Calculated properties

r2SCAN meta-GGA run on SrBiNbO6 [P-31c] finished: nearest neighbours (Nb–O) = 2.00 Å, nearest neighbours (Bi–O) = 2.10 Å, nearest neighbours (Sr–O) = 2.57 Å